Formula, Space group, Case, Method, Remark, Theoretical bandgap energy [eV], experimental value
tetragonal Be1 Cd2 Mg1 Te4, P-42m, -0.8% biaxial strain parallel to (001), HSE06, -, 2.34, -
tetragonal As2 Cd1 Cs2 Mg1, P-4m2, -, HSEsol, -, 1.16, -
rhombohedral Cd2 Se7 Zn5, R3m, -, r²SCAN+D3(BJ)-ATM, -, 1.32, -
monoclinic Br1 Cl1 Fr1, C2/m, under 2 GPa, HSE06, -, 3.22, -
MgAg5, F-43m, -, HISS, -, 0.00, -
trigonal ordered CrS1.5Se0.5, P3m1, under 2 GPa, r²SCANh, -, 0.63, -
cubic H1 O4 Rb3 Se1, P-43m, -, revM06, -, 4.91, -
cubic Cs6 O1 Te2, Fm-3m, -, DD-r²SCANH, -, 3.29, -
tetragonal S2 Sc1 Y1, P4/mmm, -, HSE06, -, 0.00, -
monoclinic B2 Ba1 Cd1 O6 Sr1, Cm, -, evGW0@r²SCAN, -, 5.66, -
rhombohedral Bi, R-3m, -1.5% uniaxial strain along [1-100], HSE12s, -, 0.00, "unstrained Bi (R-3m): smallest direct gap 0.01 eV (0 K, L-point gap of a semimetal, indirect band overlap)"
BaTaBiO6, P312, -, HSE06, -, 3.02, -
wurtzite CdSe, P63mc, -, WC, -, 0.51, band gap 1.7 eV (300 K)
tetragonal Cr5 Ga2 Ti1, P-4m2, -, HSE06, -, 0.00, -
hexagonal Pt1 Rh1 Si2 Ti2, P-6m2, in the Ti2RhPtGa2 lattice, r2SCAN, -, 0.00, -
PbSn2ZnS4, Cm, -, PBEsol0+SOC, -, 1.92, -
Sb3AsS2Se4, Cm, -, HSE06+D3(BJ), -, 0.42, -
rhombohedral Al3 Cu1 Ga1 In1 O8, R3m, "-1.5% equibiaxial strain in (0001), other strain components zero", PBEsol, doubtful: the gap is so narrow that the bands may be crossed or inverted, 0.09, -
rhombohedral Al4 As4 Cd1 S1, R3m, -, r²SCAN0, -, 3.11, -
trigonal Mg1 Se6 Zn5, P3m1, -, optB86b-vdW, -, 1.27, -
cubic Ca3 Mg1 O1, Pm-3m, -, HSE06, -, 0.00, -
rhombohedral Bi1 Mg1 O3, R-3, +1% biaxial strain parallel to (10-10), BEEF-vdW, -, 0.60, -
monoclinic Mo2 S1 Se7 W2, Cm, -, optB88-vdW, -, 0.83, -
orthorhombic Cd1 Ge1 Zn1, Cmcm, -, r2SCAN, doubtful: it relaxed to a cell whose proportions differ from the given one's by over 8%, 0.00, -
tetragonal Ba2 F2 O1 Se2 V2, I4/mmm, -1.5% axial strain in the [100] direction, HSE06, not the ground state, 1.53, -
CsK2Cu3As2, R-3m, -, HSE06, -, 1.98, -
orthorhombic O4 Sn1 Zr1, Cmmm, under 8 GPa, GW (G0W0@PBE), -, 4.10, -
trigonal Cs1 I3 K2, P-3m1, -, optB88-vdW, -, 3.81, -
SrRuGe3, I4mm, -, r2SCAN, -, 0.00, -
tetragonal Co1 Fe2 Ni1 Pd2, P4mm, -, HSE06, -, 0.00, -
trigonal Mo4 S3 Se1 Te4, P3m1, -0.8% biaxial strain parallel to (0001), r²SCAN-L, -, 0.00, -
trigonal ordered Sn0.125Si0.875, P3m1, "uniaxial strain ∥ [1-100]: -2.4%, transverse dimensions constant", HSE06, -, 0.00, -